Simulation summary

Crystal, Symmetry, Case, Functional, Remark, Result
cubic Dy2O3, -, "B substitutional on Dy, Wyckoff site 8a, (x, y, z) = (0, 0, 0), atomic chemical potentials minimizing the defect formation energy", r2SCAN with HSE06 band edges, -, defect formation energy of the +4 charge state for EF at the valence band edge 0.34 eV; defect formation energy of the +3 charge state for EF at the valence band edge 0.94 eV; defect formation energy of the +2 charge state for EF at the valence band edge 1.74 eV; defect formation energy of the +1 charge state for EF at the valence band edge 1.81 eV; defect formation energy of the 0 charge state for EF at the valence band edge 3.13 eV; defect formation energy of the -1 charge state for EF at the valence band edge 8.17 eV
Li5TaO5, "C2/m, no. 12", "C_O defect, 2d site at (0, 0.5, 0.5), at the chemical potential limit giving the lowest defect formation energy", r2SCAN with HSE06 band edges, further charges may be stable, defect formation energy of the -2 charge state for EF at the valence band edge 10.15 eV
lutetium niobate, "P2/c, no. 13", "F_O defect, 4g position, fractional coordinates 0.25, 0.07, 0.59, growth environment where the defect forms most readily", r2SCAN with HSE06 band edges, further charges may be stable, defect formation energy of the +1 charge state for EF at the valence band edge -3.12 eV; defect formation energy of the 0 charge state for EF at the valence band edge 0.82 eV
AgBiSCl2, "Cmcm, no. 63", "Bi_Ag defect, defect formation energy minimized over growth conditions", r2SCAN with HSE06 band edges, further charges may be stable, defect formation energy of the +2 charge state for EF at the valence band edge -1.74 eV; defect formation energy of the +1 charge state for EF at the valence band edge -0.06 eV
Na14Mg2Te9, "P-3, no. 147", "Vac_Na defect, Wyckoff 2c, x = 0, y = 0, z = 0.25, in the chemical potential limit that most favors the defect", r2SCAN+rVV10 with HSE06 band edges, further charges may be stable, defect formation energy of the 0 charge state for EF at the valence band edge 1.00 eV; defect formation energy of the -1 charge state for EF at the valence band edge 1.95 eV
YF3, P63/m, "Ca on Y's site, in the growth that favours it most", r2SCAN with HSE06 band edges, further charges may be stable, defect formation energy of the 0 charge state for EF at the valence band edge 1.04 eV; defect formation energy of the -1 charge state for EF at the valence band edge 3.57 eV
Cu2HgSiTeS3, "Cm, no. 8", "N_Te defect, defect formation energy minimized over growth conditions", r2SCAN with HSE06 band edges, -, defect formation energy of the 0 charge state for EF at the valence band edge 3.45 eV; defect formation energy of the -1 charge state for EF at the valence band edge 3.50 eV
AgGaSiS4, "I-4, no. 82", "Vac_Si defect, defect formation energy minimized over growth conditions", r2SCAN with HSE06 band edges, further charges may be stable, defect formation energy of the -4 charge state for EF at the valence band edge 12.33 eV
Ba6SrZr(BO3)6, R-3, "K on Ba's site, in the growth that favours it most", r2SCAN with HSE06 band edges, further charges may be stable, defect formation energy of the 0 charge state for EF at the valence band edge 1.06 eV; defect formation energy of the -1 charge state for EF at the valence band edge 2.50 eV
chalcopyrite BeSiAs2, -, "Si_Be defect, defect formation energy minimized over growth conditions", r2SCAN with HSE06 band edges, further charges may be stable, defect formation energy of the +2 charge state for EF at the valence band edge -0.28 eV; defect formation energy of the +1 charge state for EF at the valence band edge 1.05 eV; defect formation energy of the 0 charge state for EF at the valence band edge 2.46 eV
indium niobate, "C2/m, no. 12", "Sn_In defect, defect formation energy minimized over growth conditions", r2SCAN with HSE06 band edges, further charges may be stable, defect formation energy of the +1 charge state for EF at the valence band edge -3.06 eV
gallium nitride, -, "Be_Ga defect, defect formation energy minimized over growth conditions", r2SCAN with HSE06 band edges, -, defect formation energy of the +1 charge state for EF at the valence band edge 3.53 eV; defect formation energy of the 0 charge state for EF at the valence band edge 2.78 eV; defect formation energy of the -1 charge state for EF at the valence band edge 2.92 eV
MgCdTeSe, R3m, "F on Te's site, in the growth that favours it most", r2SCAN+rVV10 with HSE06 band edges, -, defect formation energy of the +1 charge state for EF at the valence band edge 1.17 eV; defect formation energy of the 0 charge state for EF at the valence band edge 2.25 eV; defect formation energy of the -1 charge state for EF at the valence band edge 2.83 eV; defect formation energy of the -2 charge state for EF at the valence band edge 5.24 eV
Cu2WO4, "P-1, no. 2", "N_O defect, 2i site at (0.13, 0.66, 0.6), under the growth conditions most favorable for the defect", r2SCAN with HSE06 band edges, further charges may be stable, defect formation energy of the 0 charge state for EF at the valence band edge 2.99 eV; defect formation energy of the -1 charge state for EF at the valence band edge 3.52 eV
Tb3CuSiSe7, "P63, no. 173", "Vac_Se defect, Wyckoff 6c, x = 0.1, y = 0.58, z = 0.74, in the chemical potential limit that most favors the defect", r2SCAN with HSE06 band edges, further charges may be stable, defect formation energy of the +2 charge state for EF at the valence band edge -0.06 eV; defect formation energy of the +1 charge state for EF at the valence band edge 1.08 eV; defect formation energy of the 0 charge state for EF at the valence band edge 1.71 eV
CuInHfS4, "Imma, #74", "Tb dopant on an In site, in the growth that favours it most", r2SCAN with HSE06 band edges, -, defect formation energy of the 0 charge state for EF at the valence band edge 0.07 eV